Computed values

We ran HSE06 on r2SCAN geometries on a Ga atom (bonded to 5 O at 1.85 to 2.16 Å) in non-crystalline In–Ga–Zn oxide with [In]:[Ga]:[Zn] = 1:4:1 (melt-quench model no. 3, without defects) (remark: such values missed their lab check; a learned potential made the glass) and found that its quadrupole coupling C_Q of ⁷¹Ga is -13.7 MHz.